Simulation summary

LaAlLu2O6 [Amm2]
functional: PW91
remark: doubtful: it includes the strain energy of another functional's geometry
E_f: -3.33 eV atom⁻¹

monoclinic Al3Ga4As7 [Cm, no. 8], Cm order with 52% unlike pairs
functional: MACE-MPA-0 (machine-learned potential)
E_f: -0.41 eV atom⁻¹

NbW2TaSi5 [Cm]
functional: SCAN
remark: doubtful: it includes the strain energy of another functional's geometry
E_f: -0.19 eV atom⁻¹

monoclinic NiPt3MnFe3 [P2/m, no. 10]
functional: MACE-MPA-0 (machine-learned potential)
E_f: -0.21 eV atom⁻¹

monoclinic ordered Mg0.25Zn0.75S [Cm, no. 8]
functional: PBE+D3(BJ)
remark: doubtful: it includes the strain energy of another functional's geometry
E_f: -1.03 eV atom⁻¹

trigonal ReNbSTe3 [P3m1, no. 156]
functional: rev-vdW-DF2
E_f: -0.22 eV atom⁻¹

cubic TiBaS3 [Pm-3m, no. 221]
functional: MACE-MPA-0 (machine-learned potential)
E_f: -1.61 eV atom⁻¹

cubic ordered In0.5Al0.5As [F-43m, no. 216]
functional: PBE+D3(BJ)
E_f: -0.30 eV atom⁻¹

tetragonal CdPb2SeTe2 [I4mm, no. 107]
functional: PET-MAD-S 1.6 (machine-learned potential)
E_f: -0.52 eV atom⁻¹

trigonal ordered Mg0.5Zn0.5O [P3m1, no. 156], P3m1 order with 33% unlike pairs
functional: MACE-MPA-0 (machine-learned potential)
E_f: -2.17 eV atom⁻¹

rhombohedral PdCoFe2 [R3m, no. 160]
functional: BLYP
remark: doubtful: it includes the strain energy of another functional's geometry
E_f: 0.07 eV atom⁻¹

rhombohedral CdSiN2 [R3m, no. 160]
functional: DFT (PBEsol)
remark: doubtful: it includes the strain energy of another functional's geometry
E_f: -0.18 eV atom⁻¹